Task: estimate the r2SCAN with independent particles and HSE06's gap, at 1550 nm result for Li3AuS2 (P42/mcm) (gap: HSE06, wavelength: 1550, thickness: 500).
Answer: refractive index at 1550 nm, if that lies below the direct gap 2.26 and birefringence at 1550 nm, if that lies below the direct gap 0.002